Computed values

## Rh2CaGe2 (I4/mmm, #139), Na_Ca center, 1 in 5
r2SCAN+SOC results
remark: doubtful: it includes the strain energy of another functional's geometry
energy of substitution: 1.55 eV

## Ba2FeNbO6 (barium iron niobate) (P4/mmm, #123), Ti_Nb center, 1 in 4
HSE results
remark: not the ground state; doubtful: it includes the strain energy of another functional's geometry
energy of substitution: 0.39 eV

## Y4AsSe3 (I4/mmm), Zr substituting for Y (next to 2 As and 4 Se), 1 in 16
GGA-PBEsol results
energy of substitution: 1.53 eV

## Rb3OI (Pm-3m), S substituting for I, 1 in 8
r2SCAN+D4 results
energy of substitution: 1.10 eV

## AgC4N3 (silver tricyanomethanide) (Cm, #8), Se_C center (site 3 of 3), 1 in 16
rev-vdW-DF2 results
remark: doubtful: it relaxed to a cell whose proportions differ from the given one's by over 8%
energy of substitution: 1.99 eV

## ZrHfCN (P3m1, #156), Ta_Hf center (next to 6 C), 1 in 8
HSE results
energy of substitution: 0.14 eV

## PdF4 (palladium tetrafluoride) (I41md, #109), Au_Pd center, 1 in 8
r²SCAN results
energy of substitution: 2.10 eV

## Bi2ZnCaBa (Cmc21, #36), Ge_Bi center (8-fold site), 1 in 12
GGA-PBEsol results
energy of substitution: 0.67 eV

## Co2La5Te (Fmmm, #69), Ni_Co center, 1 in 8
mBEEF results
remark: doubtful: it includes the strain energy of another functional's geometry
energy of substitution: -0.96 eV

## La10Ge3As3 (P-62m, #189), Pb_Ge center, 1 in 6
HSE results
remark: doubtful: it includes the strain energy of another functional's geometry
energy of substitution: 0.39 eV

## hexagonal perovskite Nb4Ba5O15, Ni_Nb center (3-fold site), 1 in 4
rMS-RPBEl results
remark: doubtful: it includes the strain energy of another functional's geometry
energy of substitution: 9.81 eV

## SC16 gallium arsenide (Pa-3, #205), Te_Ga center, 1 in 32
r2SCAN+D4+SOC results
remark: doubtful: it includes the strain energy of another functional's geometry
energy of substitution: 2.20 eV

## CdSrCs2As2 (P-4m2, #115), Ra_Cs center, 1 in 8
TM results
energy of substitution: -0.02 eV

## RhY3Si3 (P-1, #2), Ag_Rh center, 1 in 4
GGA-PBEsol results
energy of substitution: 1.62 eV

## HfAl6MgN8 (C2/m, #12), Ga_Al center (site 1 of 3), 1 in 12
r²SCAN results
energy of substitution: 2.72 eV

## Ga4CuPt3Ca2 (P-4m2, #115), Ag_Cu center, 1 in 4
HSE results
energy of substitution: 0.13 eV

## L10 RhV, Mo_V center, 1 in 16
HSE results
energy of substitution: 0.31 eV

## MgAs2 (I4122, #98), Sc_Mg center, 1 in 8
r²SCAN results
energy of substitution: -0.02 eV

## Ir3Sr5O12 (P-62m, #189), Pt_Ir center, 1 in 6
DFT-LDA results
remark: doubtful: it includes the strain energy of another functional's geometry
energy of substitution: 0.73 eV

## triclinic CaGe2O5, Re_Ge center (site 1 of 3), 1 in 8
HSE results
energy of substitution: 1.12 eV

## fcc iron, Zn_Fe center, 1 in 27
r2SCAN+rVV10 results
energy of substitution: -0.19 eV

## Sn5Ge2Si5 (Pm, #6), Ga_Sn center (next to 1 Ge and 3 Sn), 1 in 10
r²SCAN results
energy of substitution: -0.38 eV

## rhombohedral perovskite potassium niobate, Y_Nb center, 1 in 7
r²SCAN results
energy of substitution: 3.20 eV

## SnInAg5 (P4/mmm, #123), Ga_Sn center, 1 in 4
r²SCAN results
remark: doubtful
energy of substitution: 0.07 eV